Computed values

Compound & Symmetry & System & Functional & Result \\
\hline
Co$_3$Ga$_{16}$Y$_4$(102) slab & P4/mmm & no spin & r²SCAN & γ$_{surf}$ 1.3 J/m2 \\
Cu$_3$GeLi$_5$O$_{12}$Ti$_3$ & P-1 & - & r2SCANh & computed band-gap energy 2.4 eV \\
B$_8$Be$_2$Ti$_5$ & Cmmm & - & r²SCAN & mass density 4.25 g/cm3; energy above the convex hull of competing phases 48 meV atom⁻¹; cohesive energy 6.25 eV atom⁻¹; D(E$_F$) 0.24 per eV per atom \\
As$_2$CsInZn & C2/m & - & HSE06+D3 & net magnetization 0.0 μB per atom \\